Calculated properties

PBEsol run on 3C-SiC in F-43m, Pt at the C position, charge +1, 1 unpaired electron (remark: from a small supercell, whose images affect the defect strongly; rough, as it relaxed to another structure than r2SCAN's; that move may be an artifact of one k-point; rough, as its distortion may be an artifact of one k-point) finished: on-site force constant of Pt along the softest direction = 20.9 eV/Å², middle eigenvalue of the on-site force-constant matrix of Pt = 21.0 eV/Å², on-site IFC of Pt (stiffest axis) = 25.1 eV/Å²